First-principles data

According to r²SCAN, amorphous 27.4In2O3–45.9ZnO–26.8SnO2 (mol%) (remark: a learned potential made the glass) has a dielectric constant κ (static) of 15.5.
According to r²SCAN, amorphous 63ZrO2–31SiO2–6HfO2 (mol%) (remark: a learned potential made the glass) has a dielectric constant κ (static) of 14.4.
At the r²SCAN level, a-Zr0.5Hf0.27Al0.18Sr0.05O1.09N0.513 (remark: a learned potential made the glass) shows a dielectric constant κ (static) of 21.3.
According to r²SCAN, amorphous 48.8TiO2–16.3Ta2O5–23.3HfO2–11.6SiO2 (mol%) (remark: a learned potential made the glass) has a dielectric constant κ (static) of 18.3.
At the r²SCAN level, amorphous 71.3HfO2–17Al2O3–11.7SiO2 (mol%) (remark: a learned potential made the glass) shows a dielectric constant κ (static) of 15.1.
At the r²SCAN level, amorphous 44.8SiO2–40.2CaO–14.9B2O3 (mol%) (remark: a learned potential made the glass) shows a dielectric constant κ (static) of 6.84.
According to r²SCAN, amorphous In57Ga28Sn15 oxide (remark: a learned potential made the glass) has a dielectric constant κ (static) of 14.7.
At the r²SCAN level, amorphous 91.3ZrO2–8.7Sc2O3 (mol%) (remark: a learned potential made the glass) shows a dielectric constant κ (static) of 24.5.
According to r²SCAN, a-Ge37As12Se51 (remark: a learned potential made the glass) has a dielectric constant κ (static) of 13.7.
According to r²SCAN, amorphous 79La2O3–21Y2O3 (mol%) (remark: a learned potential made the glass) has a dielectric constant κ (static) of 24.0.
According to r²SCAN, a-Si33Te49Se18 (remark: a learned potential made the glass) has a dielectric constant κ (static) of 9.52.
According to r²SCAN, amorphous Al50Ta36Si14 oxide (remark: a learned potential made the glass) has a dielectric constant κ (static) of 9.65.
According to r²SCAN, a-Sb38As24Se33S5 (remark: a learned potential made the glass) has a dielectric constant κ (static) of 24.4.
At the r²SCAN level, amorphous Si70B23Ba7 oxynitride with 65% N (remark: a learned potential made the glass) shows a dielectric constant κ (static) of 6.89.
At the r²SCAN level, amorphous Hf54Ta25La14Si7 oxide (remark: a learned potential made the glass) shows a dielectric constant κ (static) of 18.2.
According to r²SCAN, amorphous 81.7SnO2–7.5Ga2O3–10.8ZnO (mol%) (remark: a learned potential made the glass) has a dielectric constant κ (static) of 13.5.
According to r²SCAN, amorphous 31.5MgO–31.5ZrO2–28.3TiO2–8.7La2O3 (mol%) (remark: a learned potential made the glass) has a dielectric constant κ (static) of 21.5.
At the r²SCAN level, amorphous Hf66Al18Y16 oxide (remark: a learned potential made the glass) shows a dielectric constant κ (static) of 19.3.
At the r²SCAN level, amorphous 36.5Y2O3–22.2Al2O3–41.3ZrO2 (mol%) (remark: a learned potential made the glass) shows a dielectric constant κ (static) of 16.7.
At the r²SCAN level, amorphous 75Ta2O5–19Ga2O3–6Al2O3 (mol%) (remark: a learned potential made the glass) shows a dielectric constant κ (static) of 13.7.
According to r²SCAN, amorphous 47.1Al2O3–52.9ZrO2 (mol%) (remark: a learned potential made the glass) has a dielectric constant κ (static) of 13.3.
According to r²SCAN, amorphous Hf88Ti12 oxide (remark: a learned potential made the glass) has a dielectric constant κ (static) of 21.4.
According to r²SCAN, amorphous 61ZnO–39SnO2 (mol%) (remark: a learned potential made the glass) has a dielectric constant κ (static) of 13.9.
At the r²SCAN level, amorphous 73SnO2–27ZrO2 (mol%) (remark: a learned potential made the glass) shows a dielectric constant κ (static) of 14.6.